Calculated properties

| Formula | Symmetry | Theory | Relative energy vs. the P41212 polymorph [meV atom⁻¹] |
|---|---|---|---|
| stishovite (SiO2) | P42/mnm | rigid-ion Morse (force field) | 200.8 |
| stannous fluoride | Fm-3m | DFT (LDA) | -0.01 |